PET-OMAD-S (machine-learned potential) run on Nb3Sb (space group Pm-3n, cubic), at 2 GPa finished: shear modulus (Hill average) = 86.38 GPa, Young's modulus (Hill average) = 222.4 GPa, elastic constant C11 = 316.6 GPa, elastic constant C12 = 103.4 GPa, elastic constant C44 = 75.03 GPa, Poisson's ratio (Hill average) = 0.287